Q: What does TASK give for missing O atom with H added, near the boundary of amorphous ZrO2 on amorphous Al2O3 (in the amorphous Al2O3, 5.2 Å away from interface 1) (remark: one site in one model; one charge is only metastable; the glass itself may hold the carrier; the passivant doesn't stay bonded at the defect; includes a wider rearrangement of the stack; the same calculation in HSE06 missed its lab check)?
A: The (+2/+1) charge transition level above the a-ZrO2 VBM is -0.82 eV.